{"formula": "trigonal Ag5HgSbO6", "sg": "P-31c", "case": "-3.6% biaxial strain parallel to (11-20)", "xc": "DFT (PBE)", "lattice parameter along the a axis [angstrom]": 5.942, "cell length c [angstrom]": 12.03, "mass per unit volume [g/cm³]": 8.308, "average nearest-neighbor distance [angstrom]": 2.106, "shortest bond length from Sb to its first coordination sphere [angstrom]": 2.017, "maximum distance from Sb to its first-shell neighbors [angstrom]": 2.045}
{"formula": "orthorhombic FePtNi2", "sg": "Pmma", "case": "+1.5% biaxial strain parallel to (100)", "xc": "DFT (PBEsol)", "lattice parameter along the a axis [angstrom]": 5.182, "b-axis lattice constant [angstrom]": 3.596, "cell length c [angstrom]": 5.238, "mass per unit volume [g/cm³]": 12.53, "average nearest-neighbor distance [angstrom]": 2.490, "shortest bond length from Pt to its first coordination sphere [angstrom]": 2.591}